First-principles data

hydroxylated α-cristobalite SiO2(101) with 4.9 single silanols per nm², reaction O-Fe(C5H5)* + H2S → O-Fe(SH)* + CpH (co-reactant's ligand exchange; following O-H* + FeCp2 → O-Fe(C5H5)* + CpH; the grafted Fe is bonded to one O and one OH of the surface), periodic surface cell, 1.63 nm² by ωB97M-V//r²SCAN+rVV10 (remark: not checked against measurements) => adsorption energy before reaction (negative if bound) -0.52 eV, overall reaction energy, from separated reactants to separated products 0.12 eV, E(separated products, best site found) − E(separated reactants) 0.00 eV, reaction energy to the adsorbed product state, referenced to the separated reactants, before desorption -0.53 eV, desorption energy of the gas-phase product 0.65 eV